Compound, Symmetry, System, Functional, Result
O6Pb2SbY, Fm-3m, same cell size and shape as Ba2YSbO6, DFT-r2SCAN, median energy of the optical transitions 6.204 eV
Li3N, Pm-3m, -, DFT-HSE06, median energy of the optical transitions 4.579 eV
BeCu2GeS4, C2, -, B3PW91, median energy of the optical transitions 7.224 eV
AgAlGeS4, P1, -, mBJ, median energy of the optical transitions 6.634 eV
PICl6, P-421m, at 2 GPa, rev-vdW-DF2, median energy of the optical transitions 6.506 eV
KNb3O9Rb2, P3m1, pressure: 6 GPa, DFT-PBEsol, median energy of the optical transitions 5.418 eV
ZnN6, C2, at 6 GPa, DFT-PBEsol, median energy of the optical transitions 5.654 eV
Mg2PbTe4Zn, Pm, -, DFT-r2SCAN, median energy of the optical transitions 4.363 eV
AgCl4K2Rb, P2/m, -, HSE06+BSE, median energy of the optical transitions 8.196 eV
S6Se2Sn3Ti, R-3m, -, AM05, median energy of the optical transitions 2.887 eV
AsP3Rh4Ti4, P-43m, -, DFT (LDA), median energy of the optical transitions 3.384 eV
HfMo4O16Zr, C2, +0.5% isotropic strain within the (001) plane, DFT-r2SCAN, "median energy of the optical transitions 7.003 eV; energy relative to the unstrained cell 0.279 meV/atom; mean in-plane stress, positive in tension 0.992 GPa"